Simulation summary

formula & symmetry & system & method & remark & result \\
\hline
α-cristobalite SiO2(101) with 2.4 OSiMe3 and 2.4 OH per nm² & - & S atom (in O2S; bonded to 2 O, and to C of the surface) of reacted SO2 (turned into CH3O2S (with CH3 from the slab, on Si)), coverage 0.61 per nm² & HSE06 ΔSCF on r2SCAN+rVV10 geometries & its lab check passed, but had no case like this; one of several forms of this termination; other products may be lower & S 2p3/2 binding energy (referenced to the vacuum level of the adsorbate-free surface, calibrated to one measured line) 171.59 eV \\
α-Al2O3 & R-3c & Mn migration by the interstitial mechanism, path: the lowest for long-range travel within one plane, charge +1 & HSE06 & a change of spin could lower the barrier; a rival form or path lies close; the supercell may bias an open shell's anisotropy; not checked against measurements & lowest eigenvalue of the saddle-point elastic dipole tensor relative to the orientation-averaged ground state (positive for lattice expansion) 5.9 eV; second-largest eigenvalue of the migration dipole tensor P$_{sad}$ − ⟨P$_{gs}$⟩, ground state averaged over its orientations, positive sign for dilation 16.1 eV; largest principal value of the saddle-point elastic dipole tensor relative to the orientationally averaged ground-state dipole tensor (positive for lattice expansion) 21.6 eV \\
GaSb & F$\bar{4}$3m & recoil event initiated on the antimony sublattice, struck atom bonded to 4 Ga, 14.3 eV transferred, single event, 144 atoms per cell, 0 K, initial momentum along [-0.2 -1 -0.57], 29° off the direction to a bonded atom, Ga lying 2.3 Å downrange at a lateral offset of 1.3 Å & r2SCAN molecular dynamics & - & potential energy increase ΔU with respect to the ideal lattice after 7.58 fs 0.67 eV; potential energy increase ΔU with respect to the ideal lattice after 10 fs 1.20 eV; potential energy increase ΔU with respect to the ideal lattice after 15.01 fs 2.69 eV; potential energy increase ΔU with respect to the ideal lattice after 23.38 fs 4.94 eV; potential energy increase ΔU with respect to the ideal lattice after 33.57 fs 4.59 eV; potential energy increase ΔU with respect to the ideal lattice after 52.34 fs 5.27 eV \\
CH$_3$CH$_2$OH* dissociation to CH$_3$CHOH* and H* on Rh(111) with 1.9 preadsorbed methylcyclopentadienyl groups per nm² & - & slab cell with a surface area of 1.57 nm² & RPBE//rev-vdW-DF2 & any barrier to entering the layer is left out & transition-state energy referenced to the vapour-phase reactant 1.09 eV \\